Task: estimate the r2SCAN meta-GGA result for Ag2ZnGeSe3S (Cm).
Answer: hole eff. mass (directional harmonic avg.) 0.198 mₑ, highest Γ-point phonon frequency of the simulation cell 342.6 1/cm and formation energy referenced to the I4̄2m phases of Ag₂ZnGeS₄ and Ag₂ZnGeSe₄ 2.042 meV per atom

Q: What does r²SCAN+SOC give for SnSi₄Ge₂C (Pm) (+2% (001) biaxial strain)?
A: The density of states N(E) averaged over approximately E_F ± 0.2 eV is 0.098 states/eV per atom, the energy relative to the unstrained structure is 9.354 meV per atom and the mean in-plane stress (negative in compression) is 3.714 GPa.

Q: What does r2SCAN meta-GGA give for Ga₃NPAs (P3m1) (external pressure of 5 GPa)?
A: The theoretical bandgap is 0.0 eV.

Q: What does HSE06+D3(BJ) give for Hg2BrI (P42cm) (on the lattice of Au2BrI) (remark: doubtful: it relaxed to a cell whose proportions differ from the given one's by over 8%; without LO-TO splitting)?
A: The highest Γ-point phonon frequency is 188 1/cm.

Task: estimate the HSE06 hybrid DFT result for Cu₃TaTi₂ (Pmmm) (remark: doubtful: it relaxed to a cell whose proportions differ from the given one's by over 8%).
Answer: average volume per atom 15 Å³/atom

Task: estimate the r2SCAN meta-GGA result for manganese aluminum (Pm3̄m) (+1% (111) biaxial strain) (remark: without LO-TO splitting).
Answer: highest Γ-point phonon frequency 310 1/cm

Task: estimate the SevenNet-0 (machine-learned potential) result for Au2Ga2SSe3 (C2).
Answer: bulk modulus B 45 GPa

Q: What does HISS+SOC give for AlIn₆As₆Sb (R3m) (external pressure of 2 GPa)?
A: The theoretical bandgap is 0.2 eV.

Task: estimate the HSE06 hybrid DFT result for InNaTl₂F₆ (I4/m).
Answer: theoretical E_g (direct) 5.524 eV and hole eff. mass (directional harmonic avg.) 2.169 mₑ

Q: What does r²SCAN50+SOC give for stannite HgCu₂GeS₄?
A: The theoretical bandgap is 3.7 eV.
Experimentally, HgCu2GeS4 (high-temperature orthorhombic, Pmn21) has a band gap of 1.6 eV.

Task: estimate the r²SCAN+SOC result for SnSi₇C₈ (R3m) (remark: doubtful: it includes the strain energy of another functional's geometry).
Answer: formation energy -0.1 eV atom⁻¹

Task: estimate the N12 result for CdCu₂Sr (R3̄m) (remark: without LO-TO splitting).
Answer: highest Γ-point phonon frequency 184 1/cm

Q: What does r2SCAN meta-GGA give for LiK₂F₃ (C2/c)?
A: The m_e* is 0.60 mₑ.

Q: What does CHGNet 0.3.0 (machine-learned potential) give for SrGeAs₂O₈ (C2/m)?
A: The minimum optical phonon frequency ω_min at the Γ point (imaginary modes negative) is -69.53 1/cm.

Task: estimate the rMS-RPBEl result for Sn₃Ni₂ (P6₃/mmc).
Answer: formation energy -0.3 eV atom⁻¹

Q: What does DFT-LDA give for AlAgZr₂ (Pmmm)?
A: The average volume per atom is 18 Å³/atom.